First-principles data

A neutral Pd vacancy (14-fold site) in La2Pd5Ge2 (P4/mmm) (36-atom cell, from the pure elements) was studied in r²SCAN+SOC (remark: doubtful: it includes the strain energy of another functional's geometry), where its defect formation energy equals 1.73 eV.
A neutral Ta-on-W antisite (Ta_W) in Zr2TaWC4 (P2/m, No. 10) (32-atom cell, μi = μi(pure element)) was studied in HSE06 hybrid DFT (remark: doubtful: it includes the strain energy of another functional's geometry), where its defect formation energy equals -1.88 eV.
Within r2SCAN meta-GGA, a neutral O vacancy (site 3 of 3) in K2BaCuN6O12 (Fmmm) (44-atom cell, from the pure elements) is found to have a defect formation energy of 2.01 eV.
A neutral S vacancy (site 2 of 6) in Cd5ZnS6 (Pm) (24-atom cell, from the pure elements) was studied in r2SCAN meta-GGA, where its defect formation energy equals 2.93 eV.
Within DFT-LDA, a neutral Te vacancy in a sheet of Li2TeI6 (63-atom cell, from the pure elements) (remark: doubtful: it includes the strain energy of another functional's geometry) is found to have a defect formation energy of 3.73 eV.
Within HSE06 hybrid DFT, a neutral Ge vacancy (site 9 of 10) in SnGe5 (P1) (36-atom cell, Ge-rich) (remark: doubtful: it includes the strain energy of another functional's geometry) is found to have a defect formation energy of 1.99 eV.
A neutral Ca vacancy (3-fold site) in Ca5SbP2 (I4/mcm) (32-atom cell, from the pure elements) was studied in HSE06 hybrid DFT (remark: doubtful: it includes the strain energy of another functional's geometry), where its defect formation energy equals 1.91 eV.
A neutral Pd-on-Zr antisite in ZrIr2Pd (P4/mmm) (32-atom cell, from the pure elements) was studied in GGA-PBEsol, where its defect formation energy equals 4.26 eV.
A neutral Co monovacancy (V_Co) (8-fold site) in MnCo4Ga3 (R-3m, No. 166) (32-atom cell, μi = μi(pure element)) was studied in MACE-MPA-0 (machine-learned potential), where its defect formation energy equals 0.69 eV.
Within GGA-PBEsol, a neutral Cu monovacancy (V_Cu) (site 1 of 2) in La4Cu3S4O4 (Fmm2, No. 42) (30-atom cell, μi = μi(pure element)) (remark: doubtful: it relaxed to a cell whose proportions differ from the given one's by over 8%) is found to have a defect formation energy of 0.94 eV.
Within GGA-PBEsol, a neutral Ba vacancy (site 1 of 2) in BaMoO3 (P63/mmc) (40-atom cell, from the pure elements) is found to have a defect formation energy of 4.51 eV.
Within PET-OMAD-S (machine-learned potential), a neutral Te-on-Pb antisite (Te_Pb) (next to 2 S and 4 Te) in ordered PbS0.5Te0.5 (P-1, No. 2) (32-atom cell, μi = μi(pure element)) is found to have a defect formation energy of 1.38 eV.
A neutral Mg vacancy in MgZnAl4O8 (R3m) (56-atom cell, from the pure elements) was studied in r2SCAN meta-GGA, where its defect formation energy equals 8.99 eV.
A neutral Si-on-Ge antisite (Si_Ge) in YIr6Ge3Si (P-6m2, No. 187) (33-atom cell, μi = μi(pure element)) was studied in r2SCAN meta-GGA, where its defect formation energy equals -0.90 eV.
Within HSE06 hybrid DFT, a neutral Ni monovacancy (V_Ni) in La2Ni2Sn (P4/mbm, No. 127) (30-atom cell, μi = μi(pure element)) (remark: doubtful: it includes the strain energy of another functional's geometry) is found to have a defect formation energy of 0.34 eV.
Within r²SCAN+SOC, a neutral Sn monovacancy (V_Sn) (site 1 of 4) in ordered Sn0.4Si0.6 (Cm, No. 8) (supercell size: 30 atoms, chemical potential limit: Si-rich) (remark: doubtful: it includes the strain energy of another functional's geometry) is found to have a defect formation energy of 1.52 eV.